1. Ba₂MgRuO₆ (Fm-3m): r2SCAN formation energy -2.4 eV per atom
2. LiMo₆Cl₁₃ (P-1): r2SCAN+U formation energy -1.0 eV per atom
3. Sc₂Ru₃Al (P6₃/mmc): r2SCAN formation energy -0.5 eV per atom
4. cadmium orthotellurate (R-3): r2SCAN formation energy -1.3 eV per atom
5. Ag2Au3 (I4/mmm): r2SCAN formation energy -0.1 eV per atom
6. Y₂RuGa₃ (R-3m): r2SCAN formation energy -0.6 eV per atom
7. CsNbS₆ (Cc): r2SCAN+rVV10 formation energy -0.9 eV per atom
8. AgIr₄S₈ (C2/m): r2SCAN formation energy -0.5 eV per atom
9. IrPt (R-3m): r2SCAN formation energy 0.0 eV per atom
10. BaAl5 (P6/mmm): r2SCAN formation energy -0.2 eV per atom
11. Sc₄MgZnGa₂ (R-3m): r2SCAN formation energy -0.5 eV per atom
12. NaPu(CO₃)₂ (Pmc2₁): r2SCAN formation energy -2.2 eV per atom
13. VCuSb (I4/mmm): r2SCAN formation energy -0.1 eV per atom
14. V2O3F (Cmcm): r2SCAN+U formation energy -2.7 eV per atom
15. SrNiIrSn2 (I-4m2): r2SCAN formation energy -0.4 eV per atom
16. CaZnSb₂ (Pnma): r2SCAN+rVV10 formation energy -0.6 eV per atom
17. Cd₂AuPuO₆ (C2/m): r2SCAN formation energy -1.6 eV per atom
18. RbPb₂IO₆ (P2₁/c): r2SCAN formation energy -1.0 eV per atom
19. CePt₃Si (P4mm): r2SCAN formation energy -1.2 eV per atom
20. Y₂Ir₄GaGe₃ (P-4m2): r2SCAN formation energy -0.8 eV per atom
21. C19H12O2S (P-1): r2SCAN+rVV10 formation energy -0.1 eV per atom
22. CsZnPdF6 (Imma): r2SCAN formation energy -2.3 eV per atom
23. Ca₂Pd₇Si₄ (Pmn2₁): r2SCAN formation energy -0.8 eV per atom
24. K₄CuNp₃O₁₂ (I4/mmm): r2SCAN formation energy -2.6 eV per atom
25. ZrCoNiIn (F-43m): r2SCAN formation energy -0.4 eV per atom
26. Co₅Mn₃O₁₆ (Cm): r2SCAN+U formation energy -1.2 eV per atom
27. Sr2SnS3 (C2/c): r2SCAN+rVV10 formation energy -1.8 eV per atom
28. CoPt₃O₆ (Cmmm): r2SCAN+U formation energy -0.9 eV per atom
29. Ba₃Sr₃ZnIn₂ (P-62m): r2SCAN formation energy -0.3 eV per atom
30. NiPd₅Te (P4/mmm): r2SCAN formation energy -0.1 eV per atom
31. MgAl₂(PO₄)₃ (Cc): r2SCAN formation energy -2.6 eV per atom
32. Ba₅Ag₂F₁₂ (C2/m): r2SCAN formation energy -3.5 eV per atom